Formula; System; Functional; Closest arsenic–germanium distance, charge state +1 [Å]; Closest arsenic–germanium distance, charge state -1 [Å]
Ge-I; As_i; DFT-HSE06; 2.42; 2.28